tetragonal Sr2ZnTe2F2 in P-4m2, #115, Br_F (site 2 of 2), 1 in every 8 substituted
functional: HSE06 hybrid DFT
remark: doubtful: it includes the strain energy of another functional's geometry
energy of substitution: 3.96 eV

cubic Laves phase ScIr2, Mg_Sc, 1 in every 8 substituted
functional: GGA-PBEsol
energy of substitution: 1.62 eV

1T-NbS2 in P-3m1, Bi substituting for S, 1 in 18
functional: SevenNet-0 (machine-learned potential)
remark: doubtful: it includes the strain energy of another functional's geometry
energy of substitution: 0.85 eV

orthorhombic Cu3AsS4 in Pmn21, #31, Pd_As, 1 in every 4 substituted
functional: MACE-MPA-0 (machine-learned potential)
energy of substitution: 0.55 eV

monoclinic As2Te3, substitutional vanadium impurity at the arsenic site (6-fold site), 1 in every 12 substituted
functional: r2SCAN meta-GGA
remark: doubtful: it includes the strain energy of another functional's geometry
energy of substitution: -1.30 eV

D019 Ti3In, Y_In, 1 in every 6 substituted
functional: vdW-DF2
remark: doubtful: it includes the strain energy of another functional's geometry
energy of substitution: 1.16 eV

monoclinic Mo3VS4Te4 in Pm, #6, I_Te (site 3 of 4), 1 in every 8 substituted
functional: r²SCAN+D3(BJ)-ATM
energy of substitution: 0.75 eV

Ir3Si in I4/mcm, Co substituting for Si, 1 in 8
functional: GGA-PBEsol
energy of substitution: 2.86 eV